compound  symmetry  theory  Debye-averaged speed of sound [km s⁻¹]  maximum speed of sound in any direction [km s⁻¹]  minimum sound velocity over all directions [km s⁻¹]  acoustic impedance Z (polycrystal) [MRayl]  Cahill's glass limit of the phonon thermal conductivity at 300 K [W/m·K]
Cu<sub>2</sub>O<sub>5</sub>Pd<sub>3</sub>  Cccm, #66  r²SCAN+U  2.55  7.12  1.50  41.3  0.96
Al<sub>3</sub>As<sub>4</sub>InSeZn  R3m, #160  DFT (r2SCAN)  3.22  5.55  2.38  23.0  0.68
ScSiSe3  P-31m  r²SCAN+rVV10  2.16  5.05  1.40  15.6  0.51
LaAcAl2O6  P4/mmm  DFT (r2SCAN)  4.68  7.53  3.63  54.8  1.37
Zn2InPS2  Cmc21  r²SCAN+rVV10  3.05  5.65  2.48  22.8  0.71
CuLaO<sub>2</sub>  P6<sub>3</sub>/mmc, #194  DFT (r2SCAN)  2.42  6.18  1.39  27.8  0.71
FeO<sub>4</sub>Sb  Cmmm, #65  r²SCAN+U  4.51  9.10  2.74  45.3  1.37
B<sub>2</sub>MnNiO<sub>6</sub>  R-3, #148  r²SCAN+U  5.38  9.87  4.09  38.5  1.68
Mo2O3(PO4)2  Fmm2  DFT (r2SCAN)  2.96  9.15  1.62  22.0  1.00
SrThAsP  F-43m  r²SCAN+rVV10  2.95  5.01  2.38  28.4  0.56
IrPTe  Pca2<sub>1</sub>, #29  DFT (r2SCAN)  3.61  5.92  2.97  57.0  0.85
Be<sub>2</sub>GeP<sub>4</sub>Sn  P-4m2, #115  DFT (r2SCAN)  4.47  7.06  3.51  24.8  1.00
Cs<sub>6</sub>Cu<sub>2</sub>SeSi<sub>2</sub>Te<sub>7</sub>  Cm, #8  DFT (r2SCAN)  1.36  2.87  0.99  9.9  0.22